formula  space group  system  method  remark  result  experimental value
Ru2CaAs2  I4/mmm  -  r²SCAN  -  average volume per atom 18.1 Å³ per atom  -
ZnCd3Se3Te  Pm  -0.8% (010) biaxial strain  LC-ωPBE  -  computed lowest direct bandgap 6.216 eV  -
PdMoTiHf  F-43m  -  HSE06  -  bulk elastic modulus 176 GPa  -
In2MgPd3  P-3m1  -  HSEsol  doubtful: it includes the strain energy of another functional's geometry  PdIn–PdMg mixing energy (Pm-3m endmembers as reference) -49.15 meV per atom  -
ordered BeS0.5Se0.5  P-4m2  +2% (100) biaxial strain  PBEsol  -  computed lowest direct bandgap 2.503 eV  -
Pt3Ta4  P6/mmm  -  vdW-DF-C09  -  near-Fermi-level density of states (DOS, window half-width ≈ 0.2 eV) 0.570 states/eV per atom  -
AlLa2Mg  P4/mmm  -  r²SCAN  -  average volume per atom 29.6 Å³ per atom  -
yttrium disilicide  P6/mmm  +0.8% [0001] uniaxial strain  r²SCAN  -  near-Fermi-level density of states (DOS, window half-width ≈ 0.2 eV) 0.551 states/eV per atom; mean magnitude of the group velocity on the Fermi surface 7.399 10⁵ m/s; ΔE vs. the undeformed cell 0.482 meV per atom; uniaxial stress σ (positive in tension) 0.978 GPa  -
SnInNaF6  P312  -  MS-B86bl  -  hole eff. mass (directional harmonic avg.) 1.631 m_e  -
In4Ca2SO7  R3m  -  PBEsol  -  hole eff. mass (directional harmonic avg.) 0.910 m_e; isotropic shear modulus μ (Hill approximation) 31.95 GPa; Hill-averaged Young's modulus 87.12 GPa; highest zone-center phonon frequency of the computed cell 555.9 1/cm; CaIn2O4–CaIn2S4 mixing energy (Fd-3m endmembers as reference) 42.78 meV per atom; ν (Hill average) 0.363  -
alpha-dimagnesium tricarbide  -  -  LDA  -  frequency of the lowest Γ-point optical mode (negative values denote imaginary frequencies) 101.2 1/cm; mean electronic dielectric constant ε∞ 5.604; direction-averaged n(0) 2.367  -
Pb6S5Se  C2/m  -  PBEsol  -  frequency of the lowest Γ-point optical mode (negative values denote imaginary frequencies) 45.99 1/cm  -
monoclinic scandium sesquioxide  -  -  HSE06  -  computed lowest direct bandgap 5.539 eV  Sc2O3 (Ia-3): band gap = 6.0 eV (approximate)
In3AsS3  Cm  +1.5% [001] uniaxial strain  r²SCAN  -  frequency of the lowest Γ-point optical mode (negative values denote imaginary frequencies) 34.03 1/cm  -
NiPrSi  P4/nmm  -  SevenNet-0 (machine-learned potential)  -  formation energy from the elements -0.69 eV per atom  -
ZrYSb  P4/nmm  -  optB88-vdW  -  near-Fermi-level density of states (DOS, window half-width ≈ 0.2 eV) 0.937 states/eV per atom  -
SnScBa  P4/nmm  -  PBEsol  -  basal-plane resistivity scaling figure of merit (ρ0λ) 20.81 10⁻¹⁶ Ω m²; product of resistivity and electron mean free path along the c direction 20.35 10⁻¹⁶ Ω m²; ν (Hill average) 0.309; vL (polycrystal) 3.329 km s⁻¹; aggregate shear-wave velocity VS 1.749 km s⁻¹; Debye temperature derived from elastic moduli 182.0 K  -
NbTl2NaSe4  I-42m  -  PBEsol  -  hole eff. mass (directional harmonic avg.) 0.455 m_e; isotropic shear modulus μ (Hill approximation) 6.54 GPa; Hill-averaged Young's modulus 18.02 GPa; C11 50.19 GPa; C12 14.42 GPa  -
LiNaK2Te2  P-4m2  -  PET-OMat-S (machine-learned potential)  -  frequency of the lowest Γ-point optical mode (negative values denote imaginary frequencies) 55.99 1/cm  -
Al4WTi3  C2/m  -  r²SCAN  -  bulk resistivity at room temperature 22.6 μΩ·cm  -
IrLaCa2Ba  P4/mmm  lattice fixed to that of BaCa2LaNi  r²SCAN  -  average nearest-neighbor distance ⟨dNN⟩ 3.045 angstrom; average of the 6 shortest interatomic distances from the Ir site 2.860 angstrom  -
Pb4CaSe4S  I4/m  -  HSE06  -  computed VBM–CBM gap 1.48 eV  -
Ga3InP2As2  R3m  -  LDA  -  formation energy from the elements -0.29 eV per atom  -
AlIrCoTa  Pmmm  -  PBEsol  without LO-TO splitting  highest phonon wavenumber at q = 0 (without LO–TO splitting) 360 1/cm  -